First-principles data

LAK on r2SCAN geometries predicts that an In atom (with a share of the trapped electrons; neighbours O at 2.07, 2.16, 2.24 and 2.38 Å; nearest metal In at 2.90 Å; 3.94 Å from the defect) at interstitial H (charge -1; as a hydroxyl; nearest metals Zn at 2.3 Å, Zn at 2.4 Å, Zn at 2.5 Å, In at 2.9 Å and Zn at 2.9 Å) in a-InGaZnO (In:Ga:Zn = 5:1:6) (remark: such values missed their lab check, which had only other elements; a learned potential made the glass; it may ionize in a larger cell; metals trap two of the electrons, and in HSE06 such forms are almost never as stable as charge +1; includes a lasting rearrangement of the glass) has a quadrupole coupling C_Q of ¹¹⁵In of -326 MHz and a field-gradient asymmetry η of 0.31.